Zn2CdS2Se (space group P3m1), (11-20) surface, 5.9-Å-thick slab by r2SCAN → surface energy γ 0.40 J m-2
CaCl2-type calcium dibromide (space group Pnnm), (001) surface, 10.8-Å-thick slab by revTPSS (remark: doubtful: it includes the strain energy of another functional's geometry) → surface energy γ 0.33 J m-2
tetragonal zirconium(IV) oxide, (100) surface, 9.1-Å-thick slab by PBEsol (remark: doubtful: it includes the strain energy of another functional's geometry) → surface energy γ 1.51 J m-2; vs experimental value: ZrO2 (tetragonal, P42/nmc): mean surface energy 0.9 J/m² (powder, nanostructure, surface enthalpy, nanocrystalline, area from XRD crystallite size, oxide melt solution calorimetry)
GaIn2As2Sb (space group Imm2), (100) surface, 8.6-Å-thick slab by PBEsol → surface energy γ 0.53 J m-2
C54 titanium disilicide, (100) surface, 3.6-Å-thick slab by LDA → surface energy γ 2.29 J m-2
MnP-type nickel monosilicide (space group Pnma), (001) surface, 5.6-Å-thick slab by WC (remark: doubtful: it includes the strain energy of another functional's geometry) → surface energy γ 2.18 J m-2
CdAs (space group Pbca), (001) surface, 8.2-Å-thick slab by LDA (remark: doubtful: it includes the strain energy of another functional's geometry) → surface energy γ 0.53 J m-2
Ga2InAs3 (space group P3m1), (11-20) surface, 6.2-Å-thick slab by PBEsol → surface energy γ 0.64 J m-2